Simulation summary

monoclinic Mg2Cd5STe6 (Cm) by PET-OMat-S+D3(BJ) (machine-learned potential) => Voigt–Reuss–Hill shear modulus 12.62 GPa, aggregate Young's modulus Y (VRH) 34.35 GPa, Hill-averaged Poisson ratio 0.360, longitudinal sound speed in the polycrystalline material 3.357 km s⁻¹, shear sound speed (polycrystalline) 1.568 km s⁻¹, Debye temperature ΘD from the average sound velocity 164.7 K